Calculated properties

| Crystal | Case | Theory | Remark | Shortest H–Al bond length between adsorbate and surface [Å] | Longest aluminum-carbon bond length in the adsorbate [Å] | d_Al–H of the adsorbed species [Å] |
|---|---|---|---|---|---|---|
| adsorbed AlH(CH$_{3}$)$_{2}$ on Al-terminated RuAl(100) carrying 13.0 pre-adsorbed F per nm² | surface cell area 1.07 nm² | rev-vdW-DF2 | the surface itself rearranges | 1.69 | 1.95 | 1.80 |